## MgSnF4 [P-1], holes
HSE06 + SOC results
Seebeck coefficient at 300 K (doping 1e+18 per cm³): 609 μV/K
Seebeck coefficient at 300 K (doping 1e+19 per cm³): 411 μV/K
Seebeck coefficient at 300 K (doping 1e+20 per cm³): 219 μV/K
Seebeck coefficient at 300 K (doping 1e+21 per cm³): 59 μV/K

## alumina [No. 12], electrons
r2SCAN + SOC results
highest power factor over relaxation time (300 K): 2.6 ×10¹⁰ W/(m K² s)
highest power factor over relaxation time (600 K): 7.2 ×10¹⁰ W/(m K² s)
highest power factor over relaxation time (900 K): 12 ×10¹⁰ W/(m K² s)